First-principles data

We ran r2SCAN+rVV10 on K3Ac2PuS6 (potassium actinium plutonium sulfide) (space group C2/m, #12) and found that its Pu 5f electron count per atom (filled states) is 5.3, its occupied Pu 5f band centre relative to the VBM is -0.53 eV, its S 3p electron count per atom (filled states) is 4.8 and its occupied S 3p band centre relative to the VBM is -2.38 eV.